Simulation summary

According to DFT-PBEsol, the point defect Sn_Ti in TiSi2 (titanium silicide) (P3212) (1 of 9 replaced) has a DOS near EF (about ±0.4 eV) of 0.394 states/eV per atom.
At the DFT-r2SCAN level, the point defect V_Pd[0] in Ba2YPdO6 (barium yttrium palladium oxide) (Fm-3m) (cell size N_atoms = 40) shows a DOS near EF (about ±0.4 eV) of 0.926 states/eV per atom.